DFT results

α-cristobalite SiO2(101) surface with 4.9 single silanol groups per nm², loss peak (mostly the O-H stretch of weakly hydrogen-bonded OH bonded to Si) in the infrared difference spectrum (after less before, reacting groups only, field normal to the surface, 20 cm-1 line width) of the step O-Ru(C5H5)(CO)2* + H2O → O-Ru(OH)(CO)2* + CpH (earlier: RuCpEt(CO)2 binds at O-H and loses Et as C2H6), in-plane cell area of 1.6 nm²
functional: r2SCAN+rVV10
remark: not checked against measurements; the product may have lower forms
magnitude of the negative IR difference peak per cell, as the intensity of one line of equal height: 47 km/mol

cubic diamond (C), diffusion of the Sb_{C}-V_{C} complex, path: the lowest for long-range travel, charge -1
functional: DFT (PBEsol)
remark: depends on the cell's size; the same calculation in r2SCAN missed its lab check
minimum eigenvalue of ΔPij = Pij(saddle) − ⟨Pij(ground state)⟩, averaged over orientations, P being the elastic dipole tensor (positive for expansion): -26.7 eV
middle principal value of the elastic dipole difference between the transition state and the orientational average of the ground state, positive for expansion: 28.5 eV
largest principal value of the saddle-point elastic dipole tensor relative to the orientationally averaged ground-state dipole tensor (positive for lattice expansion): 47.3 eV

short-circuited Pt(001)/BaTiO3(001)/Pt(001) capacitor with a tetragonal P4mm film, 25 cation layers with BaO termination, fcc Pt coherently strained to the film in-plane, ideal abrupt interfaces, single domain, interface at the head of P
functional: r2SCAN+rVV10
remark: not checked against measurements
interfacial separation (outermost film cations to first electrode plane): 3.13 Å
buckling of the first electrode layer: 0.04 Å
areal charge density σ of the nearer electrode half from Bader analysis: -1.74 e/nm²
average net charge on the film's outermost oxygen atoms from Bader analysis: -1.23 e
maximum protrusion of film oxygen beyond the film's outermost cations: -0.17 Å

In2O3 with an amorphous structure, In atom (bonded to 6 O at 2.12 to 2.31 Å) (the lower in coupling of 2 such), pristine structure from quench run 6
functional: HSE06 on r2SCAN geometries
remark: such values missed their lab check, which had only other elements; a learned potential made the glass
¹¹⁵In quadrupole coupling C_Q (eQV_zz/h): -165 MHz

InGaZnO4 (amorphous, low density, 4.75 g/cm³), O atom (of a hydroxyl; neighbours In at 2.18 Å (which has 5 O), In at 2.26 Å (5 O), In at 2.28 Å (5 O); H at 0.999 Å; 1.0 Å from the defect) at interstitial H (charge +1; as a hydroxyl; nearest metals In at 2.5 Å, In at 2.5 Å, Zn at 2.6 Å, In at 2.7 Å and In at 2.7 Å)
functional: LAK with a full core hole on r2SCAN geometries
remark: such values missed their lab check; a learned potential made the glass
O K-edge XAS onset shift vs. the same atom in the defect-free structure: 2.09 eV
change in oxygen K-edge X-ray absorption centroid energy from that of the same atom without the defect: 1.24 eV

the reaction Si3H8* → SiH3SiH2SiH2* + H* on Si-terminated TaSi2(10-12) precovered with 3.9 N(CH3)2 per nm², 1.53 nm² cell
functional: harmonic transition-state theory on rev-vdW-DF2
remark: this method missed its lab check on clean surfaces' barriers; the surface itself rearranges; the layer rearranges into a higher form than its reference, and a lower one may exist; any barrier to entering the layer is left out
log10 of the reactive uptake coefficient at 300 °C, excluding site blocking by the layer: -6.7

H-covered Si(110) surface, those unreacted Si-H bonds that were held in place (9 per cell) around the step H* + H* → H2(g) (at two bonded surface atoms (Si-H and Ge-H)), in-plane cell area of 1.3 nm²
functional: finite-field PBEsol
remark: not checked against measurements; the product may have lower forms; each bond is taken as a local mode
post-reaction IR intensity summed over their stretching modes, with the field perpendicular to the surface: 64 km/mol

Ge(100)-2×1 with the dangling bond of every dimer atom saturated by one H, etch step (*Ge)2(*GeH)Ge• + C2F6(g) → (*Ge)2(*GeH)GeF + CF3(CF2)(g) (the dangling bond taking F from C2F6), simulation cell of 1.28 nm²
functional: HSE06-D3(BJ)//r2SCAN+rVV10
remark: its k-points omit Γ, so the gap may be too wide
bottom of the slab's unoccupied states relative to vacuum at the end of the step, with any evolved gas removed: -3.67 eV

V_O near the SiO2/Si0.5Ge0.5(001) interface, Si0.5Ge0.5 strained to Si, 0.1 Å into the amorphous SiO2 from interface 1, total charge 0, reaction: Si-Si + H2 → Si-H + H-Si
functional: DFT (r2SCAN)
remark: one path at one site in one model; an end point may not be fully relaxed; only H's modes are counted; not checked against measurements
zero-point energy contribution to the forward reaction barrier for hydrogen (¹H): -0.018 eV
ZPE(TS) − ZPE(initial state), D isotope: -0.013 eV
zero-point correction to the reverse barrier with hydrogen: -0.098 eV
ZPE correction to the reverse activation energy (D): -0.069 eV
ZPE correction to the reaction energy (H): 0.080 eV
ΔZPE of reaction for D: 0.056 eV

Rh_W defect 2.2 Å below the W(110) surface
functional: rev-vdW-DF2
remark: this method missed its lab check on pure metals
substitutional energy of Rh at the W site (μ_Rh and μ_W from the pure solids): 0.76 eV
E_segr from a like site at 4.4 Å depth to this site (negative if exothermic): -0.06 eV

amorphous indium zinc oxide with an atomic In:Zn ratio of 5:1, O atom (bonded to 3 In and 1 Zn; to 4 In and 1 Zn without the defect; 3.62 Å from the defect) at an O vacancy holding one H (charge -1; as H on metal; the missing O was bonded to 4 In; nearest metals In at 1.9 Å, In at 2.0 Å, In at 2.3 Å, In at 2.9 Å and Zn at 3.7 Å)
functional: HSE06 on r2SCAN geometries
remark: such values missed their lab check; a learned potential made the glass; it may ionize in a larger cell; metals trap two of the electrons, and in HSE06 such forms are almost never as stable as charge +1
¹⁷O quadrupole coupling constant (C_Q): -1.48 MHz

Si0.5Ge0.5(100) p(2×2), clean, with buckled (asymmetric) dimers, etch step (*Ge)2(*SiF)GeF → the surface without it + GeF2(g) (GeF2 leaving, with its neighbour's F; once the site has reacted with 1 F2), simulation cell of 1.22 nm²
functional: HSE06-D3(BJ)//r2SCAN+rVV10
remark: not checked against measurements; one random arrangement of the alloy; other bonds change too
reaction energy (to the separated products, at the best site found): 4.78 eV

wurtzite-structure GaN containing 12.5 at.% zinc and 12.5 at.% germanium relative to total cations, cell and ions relaxed to zero stress, single Ga36Zn6Ge6N48 SQS cell
functional: DFT (LDA)
remark: the same calculation in r2SCAN+rVV10 missed its lab check
electronic dielectric constant in the basal plane: 5.94
electronic contribution-only relative permittivity ε∞,33, 3 ∥ c: 6.17

amorphous 5:1:6 indium-gallium-zinc oxide, Zn atom (neighbours O at 1.97, 1.97, 1.98 and 2.01 Å; nearest metal Zn at 2.84 Å; 2.41 Å from the defect) at interstitial H (charge +1; as a hydroxyl; nearest metals Zn at 2.4 Å, In at 2.5 Å, In at 2.6 Å, In at 2.7 Å and In at 3.0 Å)
functional: HSE06 ΔSCF on r2SCAN geometries
remark: not checked against measurements; a learned potential made the glass; the structure isn't a minimum in HSE06; without the cell's charged background, about 0.2 eV higher per unit of positive charge
Zn 2p XPS binding energy shift vs. the mean over Zn atoms in the defect-free film: 0.24 eV

SiH3SiHSiH3 adsorbed on (112)-oriented, Si-terminated tetragonal MoSi2 after prior adsorption of 5.6 I atoms/nm², in-plane cell area 1.24 nm²
functional: rev-vdW-DF2
remark: this method missed its lab check on clean surfaces; the surface itself rearranges; the layer rearranges into a higher form than its reference, and a lower one may exist; the search may have missed a lower arrangement of the layer
ΔE_form (ref. SiH4(g) and H2(g)): -0.08 eV
ΔE_ads relative to the clean surface (positive = weaker adsorption): 1.00 eV

clean Al(111), surface Al atom (bonded to 7 Al, and to Cl of the adsorbate; 0.3 Å above the adsorbate-free surface's top heavy atom; one of 2 alike) beside intact adsorbed Si2Cl6, adsorbed at an areal density of 0.91/nm²
functional: PBEsol ΔSCF on r2SCAN+rVV10 geometries
remark: its lab check passed, but had no case like this; partly dissociated, with a bond stretched by over 18%; at best metastable, as a reacted form is lower
BE(Al 2p3/2) relative to the Fermi edge with single-line experimental calibration: 73.09 eV
Al 2p3/2 core-level shift with respect to the substrate line: 0.45 eV

Mo (Im-3m), ordered alloy with Au on 1 of 16 Mo sites, neutral Mo15Au cell of symmetry Pm-3m
functional: DFT (PBEsol)
lattice constant a_avg expressed for the parent unit cell: 3.138 Å

OH⁻-induced Ge-H bond rupture in the GeH2(SiH3)-H cluster of SiGe, with N(CH3)4⁺, in water, 3 additional explicit water molecules, 1 M preassociated etchant, direct pathway without adduct formation
functional: ωB97M-V/SMD//B3LYP-D4
remark: this method missed its lab check; the change with temperature is unreliable; rough, as its top isn't a saddle; ωB97M-V's barriers for Ge and SiGe are far above those from measured etch rates
ΔG‡ at 80 °C (maximum rise in G from the reactants or any prior minimum): 123.8 kJ mol⁻¹
common logarithm of the transition-state theory (TST) rate per bond per second with 1 molar pre-associated etchant at 80 °C: -5.4

monoclinic HfO2, Te substituting for O (TeO), charge +1, spin 1/2, on the O site with 3 Hf at a mean 2.08 Å, about C1 symmetry, nucleus: O with 4 Hf at 2.08 to 2.33 Å, 2.84 Å from the atom with the most spin
functional: hybrid DFT (HSE06)
remark: this charge is never the stable one
local p-channel spin population (PAW-sphere projection): 0.010 electrons

reaction Ti(CH3CH(CH3)O)3(CH3C(CH3)O)* → Ti(CH3CH(CH3)O)3* + CH3C(CH3)O* on Si/Ti-terminated C54-TiSi2(131) (axes a < b < c)
functional: harmonic transition-state theory on r2SCAN+rVV10//rev-vdW-DF2
remark: the same calculation in rev-vdW-DF2 missed its lab check on barriers
log10 of the rate constant of the forward reaction in s⁻¹ at 200 °C: 4.6
log10 of the rate constant of the forward reaction in s⁻¹ at 300 °C: 6.1
log10 of the rate constant of the forward reaction in s⁻¹ at 400 °C: 7.2
log10(k_rev/s⁻¹) at 300 °C, per site at unit coverages: -5.9

fluorine substituting for oxygen in amorphous indium gallium zinc oxide (In:Ga:Zn = 10:1:1), oxygen position formerly bound to one gallium (1.84 Å) and two indium atoms (2.04, 2.14 Å)
functional: DD-PBE0
remark: a learned potential made the glass; not checked against measurements; one site in one model
Fermi level, counted upwards from the conduction band minimum, at which the ion takes two electrons and parts into a neutral O vacancy and a distant ion (charge +1): 0.13 eV

Zn2SnO4 (P4122) with Sb on 6.25% of the Zn sites (1.5×10²¹ cm⁻³), periodic array of neutral dopants, site beside 4 O, at the undoped r2SCAN lattice, site symmetry 2, no spin-orbit coupling
functional: LAK on r2SCAN geometries
remark: not checked against measurements; one dopant per cell can't show mixed charge states
free-electron-to-donor ratio n/ND: 1

perovskite BaZrO3 with 2 Al for Zr and 1 O vacancy in 8 formula units, lowest arrangement found, stress-free, space group Amm2, pseudocubic axes a ≤ b ≤ c
functional: DFT (PBEsol)
remark: not checked against measurements
length of lattice vector a: 4.093 Å
lattice parameter b: 4.093 Å
c-axis length: 4.164 Å
V per formula unit: 69.77 Å³
average M–X–M angle between connected octahedra: 170.1 degrees

clean Ir(111), N atom (in C4H12N2Ti; bonded to 2 C and Ti) of the adsorbed product of the step Ti(NMe2)3* → Ti(NMe2)2* + NMe2* (earlier: Ti(NMe2)4 dissociates at its bond to NMe2), adsorbed at an areal density of 0.98/nm²
functional: r2SCAN+rVV10
remark: the product may have lower forms
minimum N–C bond length: 1.44 Å
d_max(N–C): 1.45 Å
N–Ti bond length: 1.93 Å
z coordinate relative to the highest non-hydrogen atom of the slab without adsorbate: 3.6 Å

surface reaction CH3CH2CH2CH* → CH3CH2CH2C* + H* over θ-CuAl2(101) (Al/Cu termination)
functional: optB88-vdW//rev-vdW-DF2
remark: not checked against measurements
reaction energy for separately adsorbed reactants and products: 0.40 eV

MgO (Fm-3m), O PKA, 184-atom simulation box at 0 K, 6 bonded Mg neighbours, knock-on along [0.63 1 -0.58] at 40° to the direction towards one of them, Mg atom 3.5 Å forward along the recoil axis and 0.9 Å off it
functional: r2SCAN molecular dynamics
remark: this method missed its lab check in oxides; from the kinematics of one head-on collision with a free atom
threshold H ion energy for any lasting displacement damage: 347 eV
threshold He ion energy for any lasting displacement damage: 121 eV
threshold B ion energy for any lasting displacement damage: 80.5 eV
threshold F ion energy for any lasting displacement damage: 78.1 eV
threshold Ar ion energy for any lasting displacement damage: 94.9 eV
threshold As ion energy for any lasting displacement damage: 134 eV

Ga-for-W substitution in amorphous W64B20N16, site average
functional: RPBE on r2SCAN geometries
remark: not checked against measurements; a learned potential made the glass
ΔE_sub, reference: bulk Ga, bulk W: 0.93 eV

Al–I bond scission in AlI* to give Al* and I* on Al-terminated Ni2Al3(10-11)
functional: r2SCAN+rVV10//rev-vdW-DF2
remark: the same calculation in rev-vdW-DF2 missed its lab check
activation energy (Ea) relative to the adsorbed reactant state: 0.23 eV
transition-state energy referenced to the vapour-phase reactant: -2.49 eV

scission of the Si-N bond of SiF3-NHSiF3 (a Si3N4 model cluster) by HF2⁻ in aqueous solution, with 3 extra explicit water molecules and 1 M etchant, via an associative route
functional: ωB97M-V/SMD//B3LYP-D4
remark: this method missed its lab check; ωB97M-V's Si-N barriers are far below those from measured etch rates
ΔG‡ at 25 °C (maximum rise in G from the reactants or any prior minimum): 35.6 kJ mol⁻¹
common logarithm of the transition-state theory (TST) rate per bond per second in 1 molar etchant at 25 °C: 6.6

clean Ru(0001), band of the skeletal bend at CH bonded to two C and N (mixed with the rock of CH3 bonded to C; Ru-N stretch of N bonded to two C and Ru; the highest in wavenumber of 3 such; one mode per cell) at the reacting site after the step SiH3(NiPr2) → SiH3* + NiPr2*, in-plane cell area of 1.0 nm²
functional: rev-vdW-DF2
remark: not checked against measurements; the product may have lower forms
infrared intensity per cell for polarization perpendicular to the surface: 0.5 km/mol

TiN(111), with a full layer of NH in the places of the next N, adsorbed product of the step N-H* + Ti(OiPr)4 → N-Ti(OiPr)3* + iPrOH, coverage 1.08 per nm²
functional: r2SCAN on r2SCAN+rVV10 geometries
remark: an idealized termination; the product may have lower forms
post-adsorption work function φ: 2.44 eV

clean Pt(111), Cl atom (in Cl4Ta; bonded to Ta, and to Pt of the surface; one of 2 alike) of the adsorbed product of the step TaCl5 → TaCl4* + Cl*, adsorbed at an areal density of 0.94/nm²
functional: PBEsol ΔSCF on r2SCAN+rVV10 geometries
remark: its lab check passed, but had no case like this; the program warned about the relaxation's electronic state; the product may have lower forms
BE(Cl 2p3/2) relative to the Fermi edge with single-line experimental calibration: 198.03 eV